DFT results

Calculations on the O$_{\mathrm{As}}$-Se$_{\mathrm{As}}$ associate in zinc-blende GaAs (F$\bar{4}$3m) (charge +1, spin 1/2, about Cs symmetry, nucleus: As with 4 Ga at 2.44 to 2.46 Å, 2.46 Å from the atom with the most spin, mean of 2 alike) with HSE06 hybrid DFT (remark: this charge is never the stable one; the isotropic part lacks core polarization; in a test radical the isotropic part was over 25% off the all-electron value) yield an A$_{iso}$(⁷⁵As) of 113 MHz and an axial hyperfine interaction parameter b for ⁷⁵As (where A∥ = a + 2b) of 27.9 MHz.